Simulation summary

- hydroxylated monoclinic (-111) HfO2 with surface densities of 2.3 × 10¹⁴ cm⁻² terminal OH, 2.3 × 10¹⁴ cm⁻² bridging OH and 2.3 × 10¹⁴ cm⁻² H2O, F atom (in C4F5; bonded to C; F-C 1.36 Å; one of 3 alike) of reacted hexafluorobutadiene (split into F (on Hf) and C4F5 (on O)), at a coverage of 0.76/nm²: HSE06 ΔSCF on r2SCAN+rVV10 geometries (remark: not checked against measurements; other products may be lower) core-level F 1s binding-energy shift (relative to F bonded to C in gaseous C4F6, a weighted mean over 6 such atoms) -2.36 eV